La2CuZnSi2 (P-6m2); DFT-r2SCAN; imaginary dielectric function ε<sub>2</sub> (interband only) at 0.5 eV: 20; imaginary dielectric function ε<sub>2</sub> (interband only) at 0.75 eV: 19; imaginary dielectric function ε<sub>2</sub> (interband only) at 1 eV: 18; imaginary dielectric function ε<sub>2</sub> (interband only) at 1.25 eV: 18; imaginary dielectric function ε<sub>2</sub> (interband only) at 1.5 eV: 16; imaginary dielectric function ε<sub>2</sub> (interband only) at 2 eV: 18